HSE06 predicts that body-centered cubic Ag3PO4 has a computed E_gap of 1.8 eV. r²SCAN gives CdTe: CdTe with 2 Cl added and 3 Te removed, in charge state +2, structure fac72c an E − E_initial of -0.31 eV. r²SCAN gives ScAlGe (Cmcm) a cell volume per atom of 18 Å³/atom. VASP (PBEsol, Makov-Payne) gives the Ge dopant in Al37Ga11N48 a depth of the thermodynamic transition level ε(+/−) of -0.0308 eV, an effective U of 0.163 eV and an E_opt of 1.54 eV. Our DFT code (PBEsol) predicts that SiC: 4H-SiC with 2 N and 1 H added, and 3 C removed, in charge state +1, structure b4c2d2 has an E − E_initial of -0.33 eV. r2SCAN with independent particles and HSE06's gap gives Li2MgGeO4 (Pmn21) (gap: HSE06, wavelength: 589, thickness: 500) a spread of the absorption onset energy E_onset between polarisations of 0.16 eV, an abs. coeff. (589 nm) of 0.00 per μm, an independent-particle electronic dielectric constant of 2.73 and a νd of 53.4. r²SCAN gives Ru: the Ru(0001) surface with 3 C and 1 O added, structure 9dfb0c an E − E_initial of -0.40 eV. optB86b-vdW gives a (0001)-oriented CdI2-type GeI2 surface a specific surface energy of 0.1 J m⁻².